{"compound": "La2CoNi3As4", "space_group": "P-4m2", "method": "r²SCAN", "La 5d partial density of states at the Fermi level per eV per La atom": 0.22, "La 4f partial density of states at the Fermi level per eV per La atom": 0.059, "Co 3d partial density of states at the Fermi level per eV per Co atom": 0.27, "Ni 3d partial density of states at the Fermi level per eV per Ni atom": 0.28, "As 4s partial density of states at the Fermi level per eV per As atom": 0.015, "As 4p partial density of states at the Fermi level per eV per As atom": 0.17}
{"compound": "W5Mo", "space_group": "C2/m", "method": "r²SCAN", "W 5d partial density of states at the Fermi level per eV per W atom": 0.32, "Mo 4d partial density of states at the Fermi level per eV per Mo atom": 0.38}
{"compound": "V2WCr", "space_group": "Immm", "method": "r²SCAN", "V 3d partial density of states at the Fermi level per eV per V atom": 1.10, "W 5d partial density of states at the Fermi level per eV per W atom": 0.47, "Cr 3d partial density of states at the Fermi level per eV per Cr atom": 0.67}
{"compound": "ScZrCo2Al", "space_group": "Imm2", "method": "r²SCAN", "Sc 3d partial density of states at the Fermi level per eV per Sc atom": 0.46, "Zr 4d partial density of states at the Fermi level per eV per Zr atom": 0.65, "Co 3d partial density of states at the Fermi level per eV per Co atom": 0.38, "Al 3p partial density of states at the Fermi level per eV per Al atom": 0.38}
{"compound": "NiPd2Cu", "space_group": "P4/mmm", "method": "r²SCAN", "Ni 3d partial density of states at the Fermi level per eV per Ni atom": 1.27, "Pd 4d partial density of states at the Fermi level per eV per Pd atom": 0.40, "Cu 3d partial density of states at the Fermi level per eV per Cu atom": 0.18}
{"compound": "Sc2CrRh9", "space_group": "P4/mmm", "method": "r²SCAN", "Sc 3d partial density of states at the Fermi level per eV per Sc atom": 0.34, "Cr 3d partial density of states at the Fermi level per eV per Cr atom": 0.97, "Rh 4d partial density of states at the Fermi level per eV per Rh atom": 0.82}
{"compound": "Sc4CoNi", "space_group": "C2/c", "method": "r²SCAN", "Sc 3d partial density of states at the Fermi level per eV per Sc atom": 0.77, "Co 3d partial density of states at the Fermi level per eV per Co atom": 0.28, "Ni 3d partial density of states at the Fermi level per eV per Ni atom": 0.29}
{"compound": "Y6CuZn5", "space_group": "Immm", "method": "r²SCAN", "Y 4d partial density of states at the Fermi level per eV per Y atom": 1.17, "Cu 3d partial density of states at the Fermi level per eV per Cu atom": 0.14, "Zn 3d partial density of states at the Fermi level per eV per Zn atom": 0.018}
{"compound": "DyRhZn", "space_group": "Pnma", "method": "r²SCAN", "Dy 5d partial density of states at the Fermi level per eV per Dy atom": 0.54, "Rh 4d partial density of states at the Fermi level per eV per Rh atom": 0.29, "Zn 3d partial density of states at the Fermi level per eV per Zn atom": 0.008}
{"compound": "La3FeAl3Ge2", "space_group": "P-62m", "method": "r²SCAN", "La 5d partial density of states at the Fermi level per eV per La atom": 0.22, "La 4f partial density of states at the Fermi level per eV per La atom": 0.018, "Fe 3d partial density of states at the Fermi level per eV per Fe atom": 0.62, "Al 3p partial density of states at the Fermi level per eV per Al atom": 0.041, "Ge 4s partial density of states at the Fermi level per eV per Ge atom": 0.001, "Ge 4p partial density of states at the Fermi level per eV per Ge atom": 0.024}
{"compound": "La2Pd4Zn3", "space_group": "Cmce", "method": "r²SCAN", "La 5d partial density of states at the Fermi level per eV per La atom": 0.66, "La 4f partial density of states at the Fermi level per eV per La atom": 0.080, "Pd 4d partial density of states at the Fermi level per eV per Pd atom": 0.13, "Zn 3d partial density of states at the Fermi level per eV per Zn atom": 0.008}
{"compound": "Na4Cd3PaO8", "space_group": "R-3m", "method": "r²SCAN", "Cd 4d partial density of states at the Fermi level per eV per Cd atom": 0.11, "Pa 6d partial density of states at the Fermi level per eV per Pa atom": 0.039, "Pa 5f partial density of states at the Fermi level per eV per Pa atom": 0.033, "O 2p partial density of states at the Fermi level per eV per O atom": 0.40}
{"compound": "KNp2S4", "space_group": "P2/m", "method": "r²SCAN+rVV10", "Np 6d partial density of states at the Fermi level per eV per Np atom": 0.057, "Np 5f partial density of states at the Fermi level per eV per Np atom": 0.52, "S 3p partial density of states at the Fermi level per eV per S atom": 0.043}
{"compound": "Mg2Au2Sb", "space_group": "P4/mbm", "method": "r²SCAN", "Au 5d partial density of states at the Fermi level per eV per Au atom": 0.045, "Sb 5s partial density of states at the Fermi level per eV per Sb atom": 0.047, "Sb 5p partial density of states at the Fermi level per eV per Sb atom": 0.45}
{"compound": "Y3ZrCu4", "space_group": "P4/mmm", "method": "r²SCAN", "Y 4d partial density of states at the Fermi level per eV per Y atom": 0.66, "Zr 4d partial density of states at the Fermi level per eV per Zr atom": 1.04, "Cu 3d partial density of states at the Fermi level per eV per Cu atom": 0.096}
{"compound": "SrAg3Mn4O12", "space_group": "Im-3", "method": "r²SCAN+U", "Ag 4d partial density of states at the Fermi level per eV per Ag atom": 0.25, "Sr 4d partial density of states at the Fermi level per eV per Sr atom": 0.018, "Mn 3d partial density of states at the Fermi level per eV per Mn atom": 0.29, "O 2p partial density of states at the Fermi level per eV per O atom": 0.14}
{"compound": "PtCu2", "space_group": "I41/amd", "method": "r²SCAN", "Pt 5d partial density of states at the Fermi level per eV per Pt atom": 0.73, "Cu 3d partial density of states at the Fermi level per eV per Cu atom": 0.22}
{"compound": "Ti5Ni4Ru", "space_group": "P4/mmm", "method": "r²SCAN", "Ti 3d partial density of states at the Fermi level per eV per Ti atom": 1.31, "Ni 3d partial density of states at the Fermi level per eV per Ni atom": 0.69, "Ru 4d partial density of states at the Fermi level per eV per Ru atom": 0.25}
{"compound": "Y4NSe2S", "space_group": "P2/m", "method": "r²SCAN", "Y 4d partial density of states at the Fermi level per eV per Y atom": 0.59, "N 2p partial density of states at the Fermi level per eV per N atom": 0.062, "Se 4p partial density of states at the Fermi level per eV per Se atom": 0.076, "S 3p partial density of states at the Fermi level per eV per S atom": 0.056}
{"compound": "LiNiCr4Se8", "space_group": "F-43m", "method": "r²SCAN", "Ni 3d partial density of states at the Fermi level per eV per Ni atom": 1.53, "Cr 3d partial density of states at the Fermi level per eV per Cr atom": 0.13, "Se 4p partial density of states at the Fermi level per eV per Se atom": 0.15}
{"compound": "Ti5Ge2Sb", "space_group": "I4/mcm", "method": "r²SCAN", "Ti 3d partial density of states at the Fermi level per eV per Ti atom": 1.31, "Ge 4s partial density of states at the Fermi level per eV per Ge atom": 0.009, "Ge 4p partial density of states at the Fermi level per eV per Ge atom": 0.13, "Sb 5s partial density of states at the Fermi level per eV per Sb atom": 0.014, "Sb 5p partial density of states at the Fermi level per eV per Sb atom": 0.067}
{"compound": "MgPtZn", "space_group": "Cmcm", "method": "r²SCAN", "Pt 5d partial density of states at the Fermi level per eV per Pt atom": 0.17, "Zn 3d partial density of states at the Fermi level per eV per Zn atom": 0.010}
{"compound": "TmAu2", "space_group": "I4/mmm", "method": "r²SCAN", "Tm 5d partial density of states at the Fermi level per eV per Tm atom": 0.48, "Au 5d partial density of states at the Fermi level per eV per Au atom": 0.031}
{"compound": "Sr2Pt3ZnGe4", "space_group": "P-4m2", "method": "r²SCAN", "Sr 4d partial density of states at the Fermi level per eV per Sr atom": 0.36, "Pt 5d partial density of states at the Fermi level per eV per Pt atom": 0.28, "Zn 3d partial density of states at the Fermi level per eV per Zn atom": 0.015, "Ge 4s partial density of states at the Fermi level per eV per Ge atom": 0.047, "Ge 4p partial density of states at the Fermi level per eV per Ge atom": 0.43}